According to DFT-PBE, picotpaulite (TlFe2S3) has a magnetization M of 0.0 μB per atom.
According to DFT-r2SCAN, CaH(BH4) (Pmn21) has a ΔE_f of -0.4 eV atom⁻¹.
At the DFT-r2SCAN level, Ca4FeSe5 (R-3m) shows a mean atomic volume of 24 Å3/atom.
At the r²SCAN+U level, LiMnSi2O6 (P21/c) shows a theoretical min. direct gap of 1.72 eV.
According to r²SCAN+rVV10, Cs2ZnCl2F2 (Cmcm) has a ρ of 4.02 g/cm³, a ΔE vs. competing phases of 63 meV/atom and a cohesive energy E_c of 3.51 eV atom⁻¹.
According to DFT-r2SCAN, Hf4Os6IrGe6 (Im-3m) has a mean atomic volume of 16 Å3/atom.
According to DFT-HSE06, SrZnOTe (P63mc) has a theoretical min. direct gap of 2.81 eV, a ρ of 5.21 g/cm³ and a ΔE vs. competing phases of 9 meV/atom.
At the DFT-r2SCAN level, PbOs2O6 (Cmmm) shows a ρ of 9.36 g/cm³, a ΔE vs. competing phases of 76 meV/atom and a cohesive energy E_c of 5.12 eV atom⁻¹.
According to DFT-PBE, tungsten dodecaboride (WB12) (Fm-3m) has a mean atomic volume of 8 Å3/atom.
At the DFT-r2SCAN level, ScHfReIr7 (Amm2) shows a ρ of 19.26 g/cm³, a ΔE vs. competing phases of 50 meV/atom, a cohesive energy E_c of 7.40 eV atom⁻¹ and a total DOS at the Fermi energy of 0.46 per eV per atom.
According to DFT-PBEsol, Zr3V4Ge4 (I4/mmm) has a magnetization M of 0.0 μB per atom.
According to DD-RSH-CAM with spin-orbit coupling, CsAgH2 (I4/mcm) has a theoretical E_g^dir − E_g (DD-RSH-CAM) of 0.91 eV.
At the r²SCAN+U level, Li5Fe3Ga2O10 (Pm) shows a largest local moment of 3.72 Bohr magnetons and a magnetic energy difference ΔE = E_other − E_FM (lowest-energy other order) of -231.4 meV per magnetic atom.
According to DD-r²SCANH, NaMgN (P-421m) has a theoretical electronic band gap of 2.5 eV.
At the DFT-r2SCAN level, CeRhZn (Pnma) (no spin) shows a ρ of 8.96 g/cm³, a cohesive energy E_c of 4.32 eV atom⁻¹ and a total DOS at the Fermi energy of 1.09 per eV per atom.
At the DFT-PBE level, YSc5Si4 (Amm2) shows a ΔE_f of -0.7 eV atom⁻¹.